Task: estimate the PBEsol ΔSCF on HSE06 geometries result for a Si atom (bonded to 3 Si at 2.32 to 2.37 Å and 1 Ge at 2.41 Å; 3.9 Å from the defect's centre; 6.3 Å into the Si0.75Ge0.25 from the interface) at a Ge vacancy (charge -2; 6.3 Å into the Si0.75Ge0.25 from the interface) in a stack of SiO₂/Si₀.₇₅Ge₀.₂₅(001) system with the in-plane lattice parameter fixed to that of Si (remark: atoms' shifts narrowly missed their lab check; one small model of the interface; the alloy is an ordered stand-in; the frozen core made Si's shifts 12% too large in test molecules).
Answer: Si 2p binding energy shift with respect to the same atom without the defect -0.71 eV, Si 2p binding-energy shift excluding final-state screening, vs. the same atom with no defect -0.68 eV and final-state relaxation contribution to the Si 2p BE shift vs. the same atom with no defect -0.03 eV

Q: What does PBEsol ΔSCF on HSE06 geometries give for a Si atom (bonded to 2 O at 1.74 to 1.96 Å, 2 C at 1.93 to 1.99 Å and 1 Si at 2.38 Å; 1.7 Å from the defect's centre; 0.5 Å into the 4H-SiC from the interface) at a C vacancy (charge 0; 0.8 Å into the 4H-SiC from the interface) in a stack of SiO₂ on (112̄0) 4H-SiC (remark: atoms' shifts narrowly missed their lab check; one small model of the interface; atoms move off their sites; the frozen core made Si's shifts 12% too large in test molecules)?
A: The EB(Si 2p) − ⟨EB⟩(Si 2p inside defect-free 4H-SiC) is 0.61 eV, the ΔE_init(Si 2p) relative to the mean binding energy inside defect-free 4H-SiC is 0.46 eV and the core-hole relaxation contribution to the Si 2p chemical shift vs. the defect-free 4H-SiC interior average is 0.15 eV.

Q: What does PBEsol ΔSCF on HSE06 geometries give for a Si atom (bonded to 3 O at 1.62 to 1.65 Å and 1 Si at 2.32 Å; 1.3 Å from the defect's centre; 5.2 Å into the amorphous SiO2 from the interface) at an O vacancy (charge 0; 6.2 Å into the amorphous SiO2 from the interface) in a stack of monoclinic HfO2(001) on amorphous SiO2 (remark: atoms' shifts narrowly missed their lab check; one small model of the interface; the frozen core made Si's shifts 12% too large in test molecules)?
A: The Si 2p binding energy shift with respect to the same atom without the defect is -0.63 eV, the Si 2p binding-energy shift excluding final-state screening, vs. the same atom with no defect is -0.26 eV and the final-state relaxation contribution to the Si 2p BE shift vs. the same atom with no defect is -0.37 eV.